Calculations on a lone V atom on free-standing trigonal-prismatic (1H) monolayer MoS2 with two O replacing the stacked S pair of one column with HSE06+rVV10 on r2SCAN+rVV10 geometries (remark: not checked against measurements; a trap on the path costs more to leave; assumes that the spin changes freely) yield a barrier to pass through the sheet from where it lands of 3.03 eV.
Calculations on the reaction Ti(CH3C(CH2)CH3)(N(CH3)2)2Cl* → Ti(N(CH3)2)2Cl* + CH3C(CH2)CH3* on Al-terminated γ-TiAl(110) with r2SCAN+rVV10//rev-vdW-DF2 (remark: this method puts whole depositions too far uphill; the slab's lower magnetic state isn't used) yield a reaction energy (each species adsorbed separately) of -0.54 eV.
With transition-state theory on r2SCAN+rVV10 (no better than guessing on published processes), we obtain for the initial uptake of tetrakis(tert-butoxo)hafnium after the inhibitor bis(dimethylamino)dimethylsilane (100 Pa; a layer with a one-molecule gap in each cell wherever it stays) on bare Cu(111) as against amorphous SiO2 with 4.1 × 10¹⁴ OH/cm² (P_prec = 10 Pa) (remark: this method missed its lab check on sticking probabilities; first steps on ideal surfaces, not a film's selectivity; one patch of a glass that a learned potential made; the limits are for a further step that takes 1 s or no time; the slab has a lower form; this approach missed its lab check on selectivity; uptake on SiO2 may be too high) a lower limit of log10 of the uptake rate on Cu(111) over that on SiO2 (350 °C) of 1.7 and a upper limit of log10 of the uptake rate on Cu(111) over that on SiO2 (350 °C) of 5.4.
With r2SCAN+rVV10, we obtain for the band of the N-C stretch of CH2 bonded to C and N (mixed with the N-C stretch of CH3 bonded to N; skeletal bend at Hf bonded to three N and O; one mode per cell) at the reacting site after the step O-H* + Hf(NEtMe)4 → O-Hf(NEtMe)3* + HNEtMe on Si(100)-(2×1) surface made up of H–Si–Si–OH dimers with all OH groups on one side of the row (in-plane cell area of 1.2 nm²) (remark: the product may have lower forms) a mean length of the stretching bonds of 1.470 Å, a Cartesian force constant between the bond's two atoms (along the bond) of 17.1 eV/Å² and a share of the named motion in the band of 19 %.